Computed values

[PET-MAD-S 1.6 (machine-learned potential)] Na4SrP2 in R-3m: bulk modulus = 33 GPa
[DFT (PBEsol)] Ba4OSe3 in R-3m: bulk modulus = 45 GPa
[hybrid DFT (HSE06)] LaNiP in I41md: bulk modulus = 114 GPa
[DFT-LDA] Sn2AsS in R-3m: bulk modulus = 69 GPa
[hybrid DFT (HSE06)] Ir2ZnGa in P4/mmm: bulk modulus = 239 GPa
[hybrid DFT (HSE06)] TiPd7 in Fm-3m: bulk modulus = 184 GPa
[SevenNet-l3i5 (machine-learned potential)] PbTaNbO6 in Cm: bulk modulus = 87 GPa
[PET-OMat-S (machine-learned potential)] Al2AsSb in R3m: bulk modulus = 56 GPa
[SevenNet-0 (machine-learned potential)] Ir3CuAl4 in P4/mmm: bulk modulus = 181 GPa
[hybrid DFT (HSE06)] osmium disilicide in P4/mmm: bulk modulus = 212 GPa
[hybrid DFT (HSE06)] LaAuO in P4/nmm: bulk modulus = 75 GPa
[SevenNet-l3i5 (machine-learned potential)] NaMgAgF6 in P312: bulk modulus = 34 GPa
[DFT (PBEsol)] NbVRe2 in Fm-3m: bulk modulus = 291 GPa
[DFT (PBEsol)] NbZr2CN2 in Imm2: bulk modulus = 275 GPa
[DFT (PBEsol)] KTlCu2Cl4 in I222: bulk modulus = 14 GPa
[DFT (PBEsol)] Mg2CdZnTe4 in Amm2: bulk modulus = 40 GPa
[HSEsol] Ca3GaN3 in P4/mmm: bulk modulus = 80 GPa
[MACE-MPA-0 (machine-learned potential)] CdIn2GeO6 in R3: bulk modulus = 144 GPa
[DFT (PBEsol)] Pt2RhAl in P4/mmm: bulk modulus = 252 GPa
[MACE-MPA-0 (machine-learned potential)] Rb2NaInBr4 in P2/m: bulk modulus = 15 GPa
[DFT (PBEsol)] PbGe3Si6 in Imm2: bulk modulus = 75 GPa
[hybrid DFT (HSE06)] ScNbGa in P4/nmm: bulk modulus = 109 GPa
[rVV10] AsSe3S2F in P1: bulk modulus = 17 GPa
[DFT (PBEsol)] Mn3Pb in Cmcm: bulk modulus = 127 GPa
[DFT (PBEsol)] PdPt5Cu2 in I4/mmm: bulk modulus = 250 GPa
[PET-MAD-S 1.6 (machine-learned potential)] ZnSc2Hf in P4/mmm: bulk modulus = 69 GPa
[hybrid DFT (HSE06)] PtAu2Cu in Cmmm: bulk modulus = 169 GPa
[DFT (PBEsol)] Ti4AuAsN2 in P-6m2: bulk modulus = 193 GPa
[SevenNet-0 (machine-learned potential)] TiAgZn in P-6m2: bulk modulus = 105 GPa
[DFT (PBEsol)] Sn5Pb4Si3 in P3m1: bulk modulus = 42 GPa
[DFT (PBEsol)] TiCd2 in P6/mmm: bulk modulus = 95 GPa
[PET-MAD-S 1.6 (machine-learned potential)] GaAl2P2Sb in I-4m2: bulk modulus = 68 GPa